Simulation summary

r2SCAN+rVV10 run on bare wurtzite ZnO(10-10), I atom (in H2ISi; bonded to Si, and to Zn of the surface) of reacted SiH2I2 (split into H2ISi (on O and Zn) and I (on Zn)), coverage 0.75 per nm² (remark: other products may be lower) finished: bond length I-Si = 2.59 Å, bond length I-Zn (to the surface) = 2.71 Å, height above the adsorbate-free surface's top heavy atom = 2.3 Å